Q: What does r2SCAN give for Ni substituting for Pd in SrCa2YPd in P2/m (1 in 6)?
A: The lattice parameter a is 5.445 Å, the length of lattice vector b is 5.771 Å, the unit cell dimension c is 5.783 Å, the average distance from the dopant site to its 6 nearest neighbors is 2.770 Å and the relative change in volume per atom is -0.976 %.

Task: estimate the LDA result for H_i^0 in barium yttrium oxide in No. 63 (28-atom cell, from the pure elements) (remark: doubtful: it includes the strain energy of another functional's geometry).
Answer: energy of formation 1.77 eV

Task: estimate the HSE12 result for v_Se^0 in Al2S2Se in No. 109 (40-atom cell).
Answer: theoretical maximum bandgap in the neighbourhood of the Fermi energy 3.745 eV and theoretical ε(lowest unoccupied) − ε(highest occupied) 3.745 eV

Task: estimate the LDA result for Mn_Cu in stannite copper cadmium tin selenide in No. 121 (6.25% Mn) (remark: doubtful: the moment doesn't fit the electron count, so bands are partly filled on this k-mesh).
Answer: net spin magnetisation per cell 4.759 Bohr magnetons and maximum atom-resolved spin moment 4.538 Bohr magnetons

Task: estimate the HSE03+SOC result for TiNbW4N6 in Pmm2.
Answer: mean density of states in a window of roughly ±0.4 eV centred on E_F 0.363 states/eV per atom

Task: estimate the r2SCAN result for Zn_Tl in thallium aluminum fluoride (Tl2AlF5) in No. 63 (1 in 8).
Answer: substitution energy 1.92 eV

Q: What does PBEsol give for the (10-10) surface of Mg3Ir2PtIn3 in P-62m (19.7 Å film)?
A: The γ_surf is 1.26 J/m2.

Q: What does PET-MAD-S 1.6 (machine-learned potential) give for P substituting for C (site 3 of 3) in Hf3Zr2C3N2 in Cm (1 in 9)?
A: The substitution energy is 0.72 eV.